Computed values

Sc3Ge4 [Cmcm], anion: Ge by r2SCAN meta-GGA → energy of hydrolysis to GeH4 -2.21 eV per H₂O